1. In2 Mo1 O8 Te1(010) slab (space group #65), 10.4 Å thin film: mBEEF (remark: doubtful: it includes the strain energy of another functional's geometry) surface formation energy 0.36 J/m^2
2. Si1 Zn1 Zr2(010) slab (space group #38), 7.6 Å thin film: vdW-DF3-opt2 (remark: doubtful: it includes the strain energy of another functional's geometry) surface formation energy 2.30 J/m^2
3. Sc4PtAu2Zn (space group R-3m), (11-20) surface, 11.7 Å film: PET-OMat-S (machine-learned potential) surface formation energy 1.08 J/m^2
4. Co1 Ga3 La3 Sn2(10-10) slab (space group #189), 12.8 Å thin film: r2SCAN surface formation energy 0.76 J/m^2
5. Fe1 Ti2(110) slab (space group #139), 12.5 Å thin film: rMS-RPBEl (remark: doubtful: it includes the strain energy of another functional's geometry) surface formation energy 2.10 J/m^2
6. Sc8 Ta1(001) slab (space group #139), 9.0 Å thin film: HSE06 (remark: doubtful: it includes the strain energy of another functional's geometry) surface formation energy 1.21 J/m^2
7. Ge2 V3 W3(10-10) slab (space group #155), 3.9 Å thin film: vdW-DF3-opt2 (remark: doubtful: it includes the strain energy of another functional's geometry) surface formation energy 2.67 J/m^2
8. LaRhPdSbAs (space group P4/nmm), (100) surface, 4.5 Å film: SevenNet-0 (machine-learned potential) surface formation energy 0.72 J/m^2
9. Ti5Co6Cu (space group Immm), (001) surface, 18.1 Å film: r2SCAN surface formation energy 2.31 J/m^2
10. Ir1 Mg1 Sc2(110) slab (space group #123), 8.8 Å thin film: r2SCAN+SOC surface formation energy 1.16 J/m^2
11. Hf1 O4 V1(010) slab (space group #13), 10.2 Å thin film: PBEsol surface formation energy 0.86 J/m^2
12. Cs2 H6 Ir1 K1(110) slab (space group #225), 12.4 Å thin film: r2SCAN surface formation energy 0.35 J/m^2
13. Au1 Nb1 Rh1(100) slab (space group #107), 8.4 Å thin film: PBEsol surface formation energy 2.54 J/m^2
14. Cd2 Te3 Zn1(010) slab (space group #9), 13.5 Å thin film: r2SCAN+D3(BJ)-ATM (remark: doubtful: it includes the strain energy of another functional's geometry) surface formation energy 0.37 J/m^2
15. MoFe2Pt3 (space group P4/mmm), (110) surface, 5.7 Å film: r2SCAN surface formation energy 2.52 J/m^2
16. Y3GaSe2 (space group Immm), (010) surface, 8.6 Å film: HSE06 (remark: doubtful: it includes the strain energy of another functional's geometry) surface formation energy 0.72 J/m^2
17. Ag2 Ga2 Zn3(100) slab (space group #12), 4.3 Å thin film: HSE06 (remark: doubtful: it includes the strain energy of another functional's geometry) surface formation energy 0.83 J/m^2
18. Ag1 Pt1 Y1(010) slab (space group #63), 4.8 Å thin film: MACE-MPA-0 (machine-learned potential) surface formation energy 1.33 J/m^2
19. Au8 Ga2 Sc1(001) slab (space group #12), 6.5 Å thin film: HSE06 (remark: doubtful: it includes the strain energy of another functional's geometry) surface formation energy 0.80 J/m^2
20. Ag1 Au1 Zr2(110) slab (space group #99), 7.4 Å thin film: optB88-vdW (remark: doubtful: it includes the strain energy of another functional's geometry) surface formation energy 1.63 J/m^2
21. Ge2 Ni1 Sr2(010) slab (space group #12), 4.3 Å thin film: SG4 (remark: doubtful: it includes the strain energy of another functional's geometry) surface formation energy 0.76 J/m^2
22. B2 Nb3(101) slab (space group #127), 5.8 Å thin film: PBEsol surface formation energy 3.63 J/m^2
23. Cr1 W1(001) slab (space group #129), 18.0 Å thin film: MS-PBEl (remark: doubtful: it includes the strain energy of another functional's geometry) surface formation energy 4.06 J/m^2
24. MgHgTe2 (space group I-42d), (110) surface, 6.8 Å film: r2SCAN+D3(BJ) surface formation energy 0.38 J/m^2